Computed values

Compound, Symmetry, Case, Functional, Remark, Result
ZnGaInO4, "P2/m, monoclinic", "Li_{Zn}–Vac_{O} center, Ga and Zn ordered in rows, charge 0, spin 1/2, on the O site with 3 In and 1 Zn at a mean 2.12 Å, about Cs symmetry, nucleus: In with 5 O at 2.13 to 2.19 Å, with the most spin", r2SCAN on HSE06 geometries, this charge is never the stable one; the isotropic part lacks core polarization, "isotropic hyperfine coupling constant a_iso for ¹¹⁵In 1294 MHz; axial component of the ¹¹⁵In hyperfine tensor, (A∥ − a_iso)/2 33.6 MHz"
"alpha-cristobalite SiO2 (101) surface, single silanol coverage 4.9 /nm²", -, "reaction O-SiMe3* + OH → O-SiMe2(OH)* + Me (ligand's substitution by a radical; following O-H* + SiMe3(NMe2) → O-SiMe3* + HNMe2; the grafted Si is bonded to one O of the surface), 1.63 nm² cell", RPBE//r2SCAN+rVV10, not checked against measurements; a barrierless path may exist; other bonds change too, ΔE‡ (from an intermediate) 1.43 eV; E_TS − E(separated reactants) 0.31 eV; reverse barrier from an intermediate 2.01 eV